Within HSE06 hybrid DFT, D019 Al$_3$Y (P6$_3$/mmc, #194) (remark: not checked against measurements) is found to have a ballistic conductance per area (across the (0001) plane) of 0.572 ×10¹⁵ S/m², a ballistic conductance per area (across the (10-10) plane) of 0.311 ×10¹⁵ S/m², a ballistic conductance per area (across the (11-20) plane) of 0.319 ×10¹⁵ S/m², a ballistic conductance per area (across the (10-11) plane) of 0.489 ×10¹⁵ S/m² and a ballistic conductance per area (mean over all planes) of 0.420 ×10¹⁵ S/m².

RuSb (Pnma, #62) was studied in r²SCAN + SOC (remark: not checked against measurements), where its ballistic conductance per area (across the (111) plane) equals 0.647 ×10¹⁵ S/m² and its ballistic conductance per area (mean over all planes) equals 0.592 ×10¹⁵ S/m².

Within r²SCAN + SOC, Li$_2$Pt (P6/mmm, #191) (r2SCAN structure) (remark: the lattice has imaginary phonons at 295 K in one or more functionals) is found to have a ballistic conductance per area (across the (0001) plane) of 0.861 ×10¹⁵ S/m², a ballistic conductance per area (across the (10-10) plane) of 0.289 ×10¹⁵ S/m², a ballistic conductance per area (across the (11-20) plane) of 0.282 ×10¹⁵ S/m² and a ballistic conductance per area (across the (10-11) plane) of 0.713 ×10¹⁵ S/m².

h-HfRuP (r2SCAN structure) was studied in LAK, where its ballistic conductance per area (across the (0001) plane) equals 0.706 ×10¹⁵ S/m², its ballistic conductance per area (across the (10-10) plane) equals 0.280 ×10¹⁵ S/m², its ballistic conductance per area (across the (11-20) plane) equals 0.280 ×10¹⁵ S/m² and its ballistic conductance per area (across the (10-11) plane) equals 0.619 ×10¹⁵ S/m².